Computed values

Task: estimate the r2SCAN+rVV10 result for AuTeSe$_{4}$ (C2/m, no. 12).
Answer: N(E$_{F}$) with SOC 0.41 per eV per atom

Q: What does r2SCAN+rVV10 give for Pd$_{5}$SbSe$_{2}$ (I4/mmm, no. 139)?
A: The N(E$_{F}$) with SOC is 0.56 per eV per atom.